HSE06 on r2SCAN geometries run on amorphous InGaZnO4 of low density (5.53 g/cm³), In atom (neighbours O at 2.09, 2.10, 2.10, 2.20 and 2.24 Å; nearest metal In at 3.12 Å; 5.58 Å from the defect) at an O vacancy with one H 2.6 Å away (charge 0; as H on metal; the missing O was bonded to 1 Ga and 3 Zn; the metals nearest to the vacant site are Ga at 2.0 Å, Zn at 2.3 Å, Zn at 2.6 Å, Zn at 2.8 Å and Zn at 3.3 Å) (remark: not checked against measurements; a learned potential made the glass; the structure isn't a minimum in HSE06; it may ionize in a larger cell; this method's Ga and In couplings were 30 to 70% too small in two measured radicals; the isotropic part lacks core polarization; this form is never the stable one in HSE06) finished: isotropic ¹¹⁵In hyperfine coupling = 90.0 MHz, principal ¹¹⁵In hyperfine value (smallest in size) = 89.0 MHz, principal ¹¹⁵In hyperfine value (middle in size) = 89.0 MHz, principal ¹¹⁵In hyperfine value (largest in size) = 92.0 MHz